DFT results

DFT-r2SCAN run on HoCd (Pm-3m) finished: E_form = -0.39 eV atom⁻¹
DFT-r2SCAN run on Sc-Ni-Al compound ScNi2Al (Fm-3m, cubic) finished: E_form = -0.62 eV atom⁻¹
DFT-r2SCAN run on lead zirconium sulfide PbZrS2 (P63/mmc, hexagonal) finished: E_form = -1.33 eV atom⁻¹
r²SCAN+rVV10 run on AsI6Nb3 (P-6, hexagonal) finished: E_form = -0.66 eV atom⁻¹